First-principles data

r²SCAN predicts that the recoil ejection of AlCl2 from the surface of initially bare Al(100), then modified (added Cl: 6.3 per nm²) (kick along the outward normal to the group AlCl2 as a whole, which has 2 Al-Cl bonds to the surface and whose Al lies 1.81 Å below the highest atom, 1.27 nm² cell at 0 K) has a mean length of its Al–Cl bonds with the surface prior to the kick of 2.23 angstrom, a mean d_Al-Cl within the group before the kick of 2.09 angstrom, a group Bader charge q$_{Bader}$ before recoil of 0.79 e, a QTAIM charge of the kicked Al atom prior to the kick of 2.37 e and a mean Bader charge ⟨q_Cl⟩ of its bonding partners before the recoil of -0.86 e.